DFT results

alpha-quartz O₂Si, tin–sodium complex (Sn_Si–Naᵢ), lowest-energy structure taken separately for each charge by HSE06 hybrid DFT (remark: not checked against measurements) → change in defect formation energy at -1.5% volumetric strain under hydrostatic deformation, charge state +1, Fermi level at the VBM 79 meV, change in defect formation energy at +1.5% volumetric strain under hydrostatic deformation, charge state +1, Fermi level at the VBM -68 meV, change in defect formation energy at -2% biaxial strain in the (001) plane for charge state +1, with the Fermi level at the VBM 210 meV, change in defect formation energy at +2% biaxial strain in the (001) plane for charge state +1, with the Fermi level at the VBM -165 meV, strain-induced shift in formation energy for the lowest-energy defect orientation, uniaxial stress along [100], -1% strain, q = +1, EF = E_VBM -8 meV, strain-induced shift in formation energy for the lowest-energy defect orientation, uniaxial stress along [100], +1% strain, q = +1, EF = E_VBM -62 meV
hexagonal GaN, lithium–manganese complex (Li_Ga–Mn_Ga), lowest-energy structure taken separately for each charge by HSE06 hybrid DFT (remark: not checked against measurements) → ΔEf (q = 0) at a hydrostatic volume change ΔV/V0 = -1.5% -25 meV, ΔEf (q = 0) at a hydrostatic volume change ΔV/V0 = +1.5% 14 meV, change in defect formation energy at -2% biaxial strain in the (001) plane for charge state 0 -62 meV, change in defect formation energy at +2% biaxial strain in the (001) plane for charge state 0 -43 meV, strain-induced shift in formation energy for the lowest-energy defect orientation, uniaxial stress along [100], -1% strain, q = 0 -11 meV, strain-induced shift in formation energy for the lowest-energy defect orientation, uniaxial stress along [100], +1% strain, q = 0 -6 meV
monoclinic HfO₂ [P2₁/c, monoclinic], tantalum–nitrogen complex (Ta_Hf–Nᵢ), lowest-energy structure taken separately for each charge by HSE06 hybrid DFT (remark: the pair may not be bound; the supercell may bias an open shell's anisotropy; not checked against measurements) → change in defect formation energy at -1.5% volumetric strain under hydrostatic deformation, charge state +3, Fermi level at the VBM 14 meV, change in defect formation energy at +1.5% volumetric strain under hydrostatic deformation, charge state +3, Fermi level at the VBM -60 meV, change in defect formation energy at -2% biaxial strain in the (001) plane for charge state +3, with the Fermi level at the VBM -66 meV, change in defect formation energy at +2% biaxial strain in the (001) plane for charge state +3, with the Fermi level at the VBM -90 meV, strain-induced shift in formation energy for charge state q = +3 with EF at the valence band maximum, uniaxial stress along [100], ε = -1% -68 meV, strain-induced shift in formation energy for charge state q = +3 with EF at the valence band maximum, uniaxial stress along [100], ε = +1% 61 meV
BN [F-43m], Be on B's site next to S on N's site, in its lowest form at each charge by HSE06 hybrid DFT (remark: not checked against measurements) → ΔEf (q = 0) at a hydrostatic volume change ΔV/V0 = -1.5% 424 meV, ΔEf (q = 0) at a hydrostatic volume change ΔV/V0 = +1.5% -416 meV, ΔEf at -2% biaxial strain in the (001) plane, lowest-energy defect orientation, q = 0 883 meV, ΔEf at +2% biaxial strain in the (001) plane, lowest-energy defect orientation, q = 0 -864 meV, strain-induced shift in formation energy for the lowest-energy defect orientation, uniaxial stress along [110], -1% strain, q = 0 206 meV, strain-induced shift in formation energy for the lowest-energy defect orientation, uniaxial stress along [110], +1% strain, q = 0 -234 meV
4H-SiC [P63mc], B on C's site next to Si on C's site, in its lowest form at each charge by HSE06 hybrid DFT (remark: not checked against measurements) → ΔEf (q = 0) at a hydrostatic volume change ΔV/V0 = -1.5% 419 meV, ΔEf (q = 0) at a hydrostatic volume change ΔV/V0 = +1.5% -411 meV, change in defect formation energy at -2% biaxial strain in the (001) plane for charge state 0 860 meV, change in defect formation energy at +2% biaxial strain in the (001) plane for charge state 0 -858 meV, strain-induced shift in formation energy for the lowest-energy defect orientation, uniaxial stress along [100], -1% strain, q = 0 70 meV, strain-induced shift in formation energy for the lowest-energy defect orientation, uniaxial stress along [100], +1% strain, q = 0 -222 meV
diamond cubic Si [Fd3̄m, cubic], indium–nickel complex (In_Si–Niᵢ), lowest-energy structure taken separately for each charge by HSE06 hybrid DFT → change in defect formation energy at -1.5% volumetric strain under hydrostatic deformation, charge state -1, Fermi level at the VBM 138 meV, change in defect formation energy at +1.5% volumetric strain under hydrostatic deformation, charge state -1, Fermi level at the VBM -135 meV, formation energy shift for q = -1 at EF = EV under -2% in-plane biaxial strain on (001), energetically preferred orientation 126 meV, formation energy shift for q = -1 at EF = EV under +2% in-plane biaxial strain on (001), energetically preferred orientation -402 meV, strain-induced shift in formation energy for the lowest-energy defect orientation, uniaxial stress along [110], -1% strain, q = -1, EF = E_VBM -25 meV, strain-induced shift in formation energy for the lowest-energy defect orientation, uniaxial stress along [110], +1% strain, q = -1, EF = E_VBM -100 meV
rock-salt MgO, lithium–nitrogen complex (Li_Mg–N_O), lowest-energy structure taken separately for each charge by HSE06 hybrid DFT (remark: the supercell may bias an open shell's anisotropy; not checked against measurements) → change in defect formation energy at -1.5% volumetric strain under hydrostatic deformation, charge state -1, Fermi level at the VBM 51 meV, change in defect formation energy at +1.5% volumetric strain under hydrostatic deformation, charge state -1, Fermi level at the VBM -53 meV, formation energy shift for q = -1 at EF = EV under -2% in-plane biaxial strain on (001), energetically preferred orientation 21 meV, formation energy shift for q = -1 at EF = EV under +2% in-plane biaxial strain on (001), energetically preferred orientation -143 meV, strain-induced shift in formation energy for the lowest-energy defect orientation, uniaxial stress along [110], -1% strain, q = -1, EF = E_VBM -18 meV, strain-induced shift in formation energy for the lowest-energy defect orientation, uniaxial stress along [110], +1% strain, q = -1, EF = E_VBM -71 meV
α-Al2O3 [R-3c], F on O's site next to Ga on Al's site, in its lowest form at each charge by HSE06 hybrid DFT (remark: not checked against measurements) → change in defect formation energy at -1.5% volumetric strain under hydrostatic deformation, charge state +1, Fermi level at the VBM 108 meV, change in defect formation energy at +1.5% volumetric strain under hydrostatic deformation, charge state +1, Fermi level at the VBM -106 meV, change in defect formation energy at -2% biaxial strain in the (001) plane for charge state +1, with the Fermi level at the VBM 291 meV, change in defect formation energy at +2% biaxial strain in the (001) plane for charge state +1, with the Fermi level at the VBM -80 meV, strain-induced shift in formation energy for the lowest-energy defect orientation, uniaxial stress along [100], -1% strain, q = +1, EF = E_VBM 38 meV, strain-induced shift in formation energy for the lowest-energy defect orientation, uniaxial stress along [100], +1% strain, q = +1, EF = E_VBM -42 meV
bixbyite In₂O₃ [Ia3̄, cubic], gallium–vacancy complex (Ga_In–Va_In), lowest-energy structure taken separately for each charge by HSE06 hybrid DFT (remark: the supercell may bias an open shell's anisotropy; not checked against measurements) → ΔEf (q = 0) at a hydrostatic volume change ΔV/V0 = -1.5% -99 meV, ΔEf (q = 0) at a hydrostatic volume change ΔV/V0 = +1.5% 76 meV, ΔEf at -2% biaxial strain in the (001) plane, lowest-energy defect orientation, q = 0 -217 meV, ΔEf at +2% biaxial strain in the (001) plane, lowest-energy defect orientation, q = 0 15 meV, strain-induced shift in formation energy for the lowest-energy defect orientation, uniaxial stress along [110], -1% strain, q = 0 -74 meV, strain-induced shift in formation energy for the lowest-energy defect orientation, uniaxial stress along [110], +1% strain, q = 0 -29 meV
C [Fd-3m], B on C's site next to Ge on C's site, in its lowest form at each charge by HSE06 hybrid DFT → change in defect formation energy at -1.5% volumetric strain under hydrostatic deformation, charge state +1, Fermi level at the VBM 524 meV, change in defect formation energy at +1.5% volumetric strain under hydrostatic deformation, charge state +1, Fermi level at the VBM -514 meV, formation energy shift for q = +1 at EF = EV under -2% in-plane biaxial strain on (001), energetically preferred orientation 1308 meV, formation energy shift for q = +1 at EF = EV under +2% in-plane biaxial strain on (001), energetically preferred orientation -1003 meV, strain-induced shift in formation energy for the lowest-energy defect orientation, uniaxial stress along [110], -1% strain, q = +1, EF = E_VBM 269 meV, strain-induced shift in formation energy for the lowest-energy defect orientation, uniaxial stress along [110], +1% strain, q = +1, EF = E_VBM -301 meV